Computed values

HSE06 predicts that neutral Na_{Al} in NaAlPb2O6 in R3 (supercell size: 40 atoms) has a computed occupied-unoccupied gap of 1.623 eV, a net μ_spin per cell of 2 μ_B and a largest local spin magnetic moment μ_spin of 0.545 μ_B. optB88-vdW predicts that Ge_{C} (site 5 of 8) in Ti3Si5C8 in R3m (12.5% Ge doping) has a computed occupied-unoccupied gap of 0.000 eV. LDA gives neutral V_{F} in KOsF6 in R-3 (supercell size: 24 atoms) a computed occupied-unoccupied gap of 0.109 eV. LDA gives Pb_{P} in skutterudite IrP3 (site fraction 1/24) a computed occupied-unoccupied gap of 0.000 eV.